First-principles data

Task: estimate the r2SCAN+rVV10 result for ZrCp(NMe2)3 adsorbed on bare W(110) (coverage 0.88 per nm², intact).
Answer: min. d(N–W), adsorbate N to surface W 2.26 Å, min. d(H–W), adsorbate H to surface W 2.13 Å, largest adsorption-induced change in Zr-N bond length 0.175 Å, largest adsorption-induced change in Zr-C bond length 0.110 Å and largest adsorption-induced change in C-H bond length 0.035 Å